Q: What does LAK on r2SCAN geometries give for an O atom (bonded to 2 In and 2 Zn; 3.36 Å from the defect) (the higher in coupling of 2 such) at an O vacancy (charge +2; the missing O was bonded to 2 In and 2 Zn; nearest metals Zn at 2.3 Å, Zn at 2.3 Å, In at 2.7 Å, In at 3.0 Å and Zn at 3.0 Å) in amorphous In-Zn oxide (In:Zn = 1:2) (remark: such values missed their lab check; a learned potential made the glass)?
A: The ¹⁷O C_Q is 1.97 MHz.

Q: What does LAK on r2SCAN geometries give for an O atom (bonded to 2 In and 1 Ga; 2.70 Å from the defect) at an O vacancy (charge 0; the missing O was bonded to 3 In; nearest metals In at 1.7 Å, In at 2.0 Å, In at 2.2 Å, In at 3.2 Å and In at 3.3 Å) in amorphous ternary oxide containing indium and gallium in a mole ratio of 2 to 1 (remark: such values missed their lab check; a learned potential made the glass)?
A: The ¹⁷O C_Q is 5.14 MHz.

Task: estimate the HSE06 on r2SCAN geometries result for an O atom (neighbours Ga at 1.86 Å (which has 4 O), In at 2.09 Å (5 O), In at 2.18 Å (4 O); 2.62 Å from the defect) at an O vacancy holding one H (charge -1; as H on metal; the missing O was bonded to 2 In and 1 Ga; nearest metals In at 1.6 Å, Ga at 1.8 Å, In at 2.5 Å, Ga at 3.1 Å and Ga at 3.3 Å) in amorphous ternary oxide containing indium and gallium in a mole ratio of 1 to 2 (remark: such values missed their lab check; a learned potential made the glass; metals trap two of the electrons, and in HSE06 such forms are almost never as stable as charge +1).
Answer: ¹⁷O C_Q 4.50 MHz and asymmetry parameter η of the electric field gradient tensor 0.63

Task: estimate the DFT-r2SCAN result for an O atom (bonded to 4 In; 2.66 Å from the defect) at an O vacancy holding one H (charge +1; as H on metal; the missing O was bonded to 3 In; nearest metals In at 2.1 Å, In at 2.2 Å, In at 2.3 Å, In at 3.1 Å and In at 3.2 Å) in amorphous In2O3 (remark: such values missed their lab check; a learned potential made the glass).
Answer: ¹⁷O C_Q 1.87 MHz and asymmetry parameter η of the electric field gradient tensor 0.74

Q: What does LAK on r2SCAN geometries give for an O atom (bonded to 1 Ga and 3 Zn; 3.85 Å from the defect) at an O vacancy (charge +2; the missing O was bonded to 1 Ga and 2 Zn; nearest metals Zn at 2.3 Å, Zn at 2.4 Å, Zn at 2.9 Å, Ga at 3.0 Å and Ga at 3.1 Å) in amorphous InGaZnO_x (In/Ga/Zn molar ratio 1/3/6) (remark: such values missed their lab check; a learned potential made the glass; includes a lasting rearrangement of the glass)?
A: The ¹⁷O C_Q is -2.66 MHz.

Task: estimate the DFT-r2SCAN result for an O atom (bonded to 4 Zn; 3.85 Å from the defect) at interstitial H (charge +1; as a hydroxyl; nearest metals Zn at 2.4 Å, Zn at 2.4 Å, Zn at 2.5 Å, Zn at 2.6 Å and Zn at 2.8 Å) in amorphous Ga-Zn oxide (Ga:Zn = 1:5) (remark: such values missed their lab check; a learned potential made the glass; includes a lasting rearrangement of the glass).
Answer: ¹⁷O C_Q -1.67 MHz and asymmetry parameter η of the electric field gradient tensor 0.81

Task: estimate the DFT-r2SCAN result for an O atom (neighbours Zn at 1.83 Å (which has 3 O), Zn at 1.96 Å (4 O), Zn at 2.02 Å (4 O), In at 2.40 Å (6 O); 2.82 Å from the defect) at an O vacancy (charge +2; the missing O was bonded to 1 Ga and 3 Zn; nearest metals Zn at 2.2 Å, Ga at 2.2 Å, Zn at 2.2 Å, Zn at 2.6 Å and Ga at 3.2 Å) in amorphous InGaZnO_x (In/Ga/Zn molar ratio 2/1/3) (remark: such values missed their lab check; a learned potential made the glass; includes a lasting rearrangement of the glass).
Answer: ¹⁷O C_Q 1.78 MHz and asymmetry parameter η of the electric field gradient tensor 0.16

Q: What does LAK on r2SCAN geometries give for an O atom (bonded to 2 In and 2 Zn; 3.95 Å from the defect) at interstitial H (charge +1; as a hydroxyl; nearest metals In at 2.6 Å, In at 2.7 Å, In at 2.8 Å, Zn at 3.0 Å and In at 3.1 Å) in amorphous ternary oxide containing indium and zinc in a mole ratio of 1 to 1 (remark: such values missed their lab check; a learned potential made the glass)?
A: The ¹⁷O C_Q is -1.89 MHz.

Task: estimate the DFT-r2SCAN result for an O atom (bonded to 1 In, 1 Ga and 1 Zn; 2.87 Å from the defect) at an O vacancy holding one H (charge -1; as H on metal; the missing O was bonded to 2 In and 1 Zn; nearest metals In at 1.8 Å, In at 1.9 Å, Zn at 2.2 Å, Ga at 3.3 Å and Zn at 3.5 Å) in a-InGaZnO4 obtained at a quenching rate of 3 K ps⁻¹ (remark: such values missed their lab check; a learned potential made the glass; it may ionize in a larger cell; metals trap two of the electrons, and in HSE06 such forms are almost never as stable as charge +1).
Answer: ¹⁷O C_Q 4.89 MHz and asymmetry parameter η of the electric field gradient tensor 0.56

Task: estimate the HSE06 on r2SCAN geometries result for an O atom (bonded to 2 Ga and 1 Zn; 2.87 Å from the defect) at an O vacancy with one H 2.6 Å away (charge -1; as H on metal; the missing O was bonded to 1 Ga and 3 Zn; the metals nearest to the vacant site are Ga at 1.5 Å, Zn at 1.7 Å, Zn at 1.8 Å, Zn at 3.0 Å and Ga at 3.3 Å) in amorphous InGaZnO_x (In/Ga/Zn molar ratio 1/3/2) (remark: such values missed their lab check; a learned potential made the glass; metals trap two of the electrons, and in HSE06 such forms are almost never as stable as charge +1).
Answer: ¹⁷O C_Q -4.19 MHz

Q: What does HSE06 on r2SCAN geometries give for an O atom (bonded to 4 Zn; 3.28 Å from the defect) at interstitial H (charge -1; as H on metal; nearest metals Zn at 1.7 Å, Zn at 1.8 Å, Zn at 2.9 Å, Zn at 2.9 Å and In at 3.1 Å) in amorphous InGaZnO_x (In/Ga/Zn molar ratio 5/1/6) (remark: such values missed their lab check; a learned potential made the glass; usually not the lowest form at this charge)?
A: The ¹⁷O C_Q is -2.18 MHz.

Task: estimate the DFT-r2SCAN result for an O atom (bonded to 3 Ga; 2.76 Å from the defect) at an O vacancy holding one H (charge -1; as H on metal; the missing O was bonded to 3 Ga; nearest metals Ga at 1.7 Å, Ga at 1.9 Å, Ga at 2.1 Å, Ga at 3.1 Å and Ga at 3.3 Å) in amorphous Ga2O3 (remark: such values missed their lab check; a learned potential made the glass; metals trap two of the electrons; includes a lasting rearrangement of the glass).
Answer: ¹⁷O C_Q 4.37 MHz and asymmetry parameter η of the electric field gradient tensor 0.39

Task: estimate the LAK on r2SCAN geometries result for an O atom (bonded to 3 Ga; 2.86 Å from the defect) at an O vacancy holding one H (charge +1; as H on metal; the missing O was bonded to 3 Ga; nearest metals Ga at 1.8 Å, Ga at 1.9 Å, Ga at 2.2 Å, Ga at 3.6 Å and Ga at 3.8 Å) in amorphous ternary oxide containing indium and gallium in a mole ratio of 1 to 5 (remark: such values missed their lab check; a learned potential made the glass).
Answer: ¹⁷O C_Q 5.58 MHz

Task: estimate the LAK on r2SCAN geometries result for an O atom (bonded to 3 In and 1 Ga; to 2 In and 1 Ga without the defect; 3.50 Å from the defect) at an O vacancy holding two H (charge 0; as two H on metals; the missing O was bonded to 3 In and 1 Ga; nearest metals In at 2.1 Å, Ga at 2.2 Å, In at 2.3 Å, In at 2.4 Å and In at 3.3 Å) in amorphous ternary oxide containing indium and gallium in a mole ratio of 3 to 1 (remark: such values missed their lab check; a learned potential made the glass).
Answer: ¹⁷O C_Q -3.40 MHz

Task: estimate the DFT-r2SCAN result for an O atom (bonded to 2 In and 1 Ga; to 1 In, 1 Ga and 1 Zn without the defect; 3.27 Å from the defect) at interstitial H (charge -1; as a hydroxyl; nearest metals Ga at 2.3 Å, In at 2.6 Å, In at 2.8 Å, In at 2.8 Å and Ga at 3.0 Å) in amorphous In-Ga-Zn oxide (In:Ga:Zn = 3:1:2) (remark: such values missed their lab check; a learned potential made the glass; it may ionize in a larger cell; metals trap two of the electrons, and in HSE06 such forms are almost never as stable as charge +1).
Answer: ¹⁷O C_Q 5.32 MHz and asymmetry parameter η of the electric field gradient tensor 0.20

Task: estimate the LAK on r2SCAN geometries result for an O atom (bonded to 2 In and 2 Zn at 2.07 to 2.15 Å) in amorphous InGaZnO_x (In/Ga/Zn molar ratio 4/1/1) (quenched, defect-free, sample ID 7) (remark: such values missed their lab check; a learned potential made the glass).
Answer: ¹⁷O C_Q -1.84 MHz

Q: What does HSE06 on r2SCAN geometries give for an O atom (bonded to 3 In and 1 Ga; 3.75 Å from the defect) at interstitial H (charge -1; as H on metal; nearest metals In at 1.8 Å, In at 2.2 Å, Zn at 2.8 Å, In at 3.2 Å and Ga at 3.4 Å) in amorphous InGaZnO_x (In/Ga/Zn molar ratio 3/2/1) (remark: such values missed their lab check; a learned potential made the glass; usually not the lowest form at this charge)?
A: The ¹⁷O C_Q is 3.36 MHz.

Task: estimate the LAK on r2SCAN geometries result for an O atom (bonded to 3 In and 1 Zn; 3.05 Å from the defect) at an O vacancy (charge +2; the missing O was bonded to 4 Zn; nearest metals Zn at 1.5 Å, Zn at 1.9 Å, Zn at 2.8 Å, Zn at 2.9 Å and Zn at 3.0 Å) in amorphous ternary oxide containing indium and zinc in a mole ratio of 1 to 3 (remark: such values missed their lab check; a learned potential made the glass; includes a lasting rearrangement of the glass).
Answer: ¹⁷O C_Q 3.02 MHz

Q: What does DFT-r2SCAN give for an O atom (bonded to 2 In and 1 Zn; 3.24 Å from the defect) at an O vacancy (charge 0; the missing O was bonded to 4 In; nearest metals In at 1.7 Å, In at 2.4 Å, In at 2.5 Å, In at 2.8 Å and Zn at 3.7 Å) in amorphous ternary oxide containing indium and zinc in a mole ratio of 2 to 1 (remark: such values missed their lab check; a learned potential made the glass; includes a lasting rearrangement of the glass)?
A: The ¹⁷O C_Q is 4.63 MHz and the asymmetry parameter η of the electric field gradient tensor is 0.55.

Task: estimate the LAK on r2SCAN geometries result for an O atom (bonded to 3 Ga; 3.54 Å from the defect) at interstitial H (charge -1; as a hydroxyl; nearest metals Zn at 2.4 Å, Ga at 2.5 Å, Zn at 2.6 Å, Ga at 2.6 Å and In at 3.1 Å) in amorphous In-Ga-Zn oxide (In:Ga:Zn = 1:4:1) (remark: such values missed their lab check; a learned potential made the glass; metals trap two of the electrons, and in HSE06 such forms are almost never as stable as charge +1; includes a lasting rearrangement of the glass).
Answer: ¹⁷O C_Q 5.73 MHz

Q: What does LAK on r2SCAN geometries give for an O atom (bonded to 3 Ga at 1.82 to 1.97 Å) in amorphous Ga-Zn oxide (Ga:Zn = 2:1) (defect-free, quenched sample 8) (remark: such values missed their lab check; a learned potential made the glass)?
A: The ¹⁷O C_Q is 5.66 MHz.

Task: estimate the DFT-r2SCAN result for an O atom (bonded to 1 In and 2 Ga; 3.01 Å from the defect) at interstitial H (charge -1; as H on metal; nearest metals In at 1.8 Å, In at 2.0 Å, Ga at 3.1 Å, Ga at 3.5 Å and Ga at 3.7 Å) in amorphous ternary oxide containing indium and gallium in a mole ratio of 1 to 1 (remark: such values missed their lab check; a learned potential made the glass; usually not the lowest form at this charge).
Answer: ¹⁷O C_Q 5.42 MHz and asymmetry parameter η of the electric field gradient tensor 0.30

Task: estimate the DFT-r2SCAN result for an O atom (bonded to 3 In; 2.08 Å from the defect) at an O vacancy holding two H (charge +2; as one H on metal and a hydroxyl; the missing O was bonded to 1 In and 2 Ga; nearest metals Ga at 1.9 Å, Ga at 2.2 Å, In at 2.8 Å, In at 3.4 Å and In at 3.5 Å) in amorphous InGaZnO_x (In/Ga/Zn molar ratio 3/1/1) (remark: such values missed their lab check; a learned potential made the glass).
Answer: ¹⁷O C_Q 3.33 MHz and asymmetry parameter η of the electric field gradient tensor 0.43

Q: What does LAK on r2SCAN geometries give for an O atom (bonded to 4 In; 2.44 Å from the defect) at an O vacancy holding two H (charge 0; as two H on metals; the missing O was bonded to 3 In; nearest metals In at 2.0 Å, In at 2.3 Å, In at 2.5 Å, Zn at 2.9 Å and In at 3.4 Å) in amorphous ternary oxide containing indium and zinc in a mole ratio of 5 to 1 (remark: such values missed their lab check; a learned potential made the glass)?
A: The ¹⁷O C_Q is -1.77 MHz.

Task: estimate the r2SCAN with semicore states result for an O atom (bonded to 1 Ga and 3 Zn at 1.92 to 2.01 Å) in amorphous ternary oxide containing gallium and zinc in a mole ratio of 1 to 2 (quenched, defect-free, sample ID 7) (remark: such values missed their lab check; a learned potential made the glass).
Answer: ¹⁷O C_Q 1.94 MHz

Task: estimate the LAK on r2SCAN geometries result for an O atom (bonded to 2 In, 1 Ga and 1 Zn; 3.11 Å from the defect) at an O vacancy with one H 3.0 Å away (charge -1; as H on metal; the missing O was bonded to 1 Ga and 2 Zn; the metals nearest to the vacant site are Ga at 1.6 Å, Zn at 1.7 Å, Zn at 2.0 Å, Zn at 3.0 Å and Zn at 3.2 Å) in amorphous InGaZnO_x (In/Ga/Zn molar ratio 5/1/3) (remark: such values missed their lab check; a learned potential made the glass; it may ionize in a larger cell; metals trap two of the electrons, and in HSE06 such forms are almost never as stable as charge +1).
Answer: ¹⁷O C_Q -1.53 MHz

Task: estimate the r2SCAN with semicore states result for an O atom (bonded to 2 Ga and 1 Zn at 1.83 to 1.92 Å) in amorphous Ga-Zn oxide (Ga:Zn = 5:1) (defect-free, quenched sample 8) (remark: such values missed their lab check; a learned potential made the glass).
Answer: ¹⁷O C_Q 5.44 MHz

Task: estimate the LAK on r2SCAN geometries result for an O atom (bonded to 1 Ga and 2 Zn at 1.84 to 1.99 Å) in amorphous ternary oxide containing gallium and zinc in a mole ratio of 1 to 1 (quenched, defect-free, sample ID 5) (remark: such values missed their lab check; a learned potential made the glass).
Answer: ¹⁷O C_Q 4.23 MHz

Task: estimate the LAK on r2SCAN geometries result for an O atom (bonded to 1 In and 2 Ga; 2.92 Å from the defect) at an O vacancy (charge +2; the missing O was bonded to 2 In and 1 Zn; nearest metals In at 2.2 Å, In at 2.3 Å, Zn at 2.5 Å, Zn at 2.9 Å and Ga at 3.5 Å) in amorphous InGaZnO_x (In/Ga/Zn molar ratio 2/1/2) (remark: such values missed their lab check; a learned potential made the glass).
Answer: ¹⁷O C_Q 4.76 MHz